Simulation summary

We ran HSE06 on the (S(N) + C(B)) complex in cubic BN (charge +1, spin 1/2, about C3v symmetry, nucleus: B with 3 N at 1.53 to 1.54 Å and 1 S at 1.77 Å, 3.08 Å from the atom with the most spin, mean of 3 alike) and found that its ¹¹B quadrupolar coupling constant C_Q is 0.65 MHz, its EFG asymmetry parameter η is 0.23, its N↑ − N↓ in the atom's Voronoi cell is 0.006 electrons, its s-orbital spin population in the atom's PAW sphere is -0.001 electrons and its p-orbital spin population in the atom's PAW sphere is -0.005 electrons.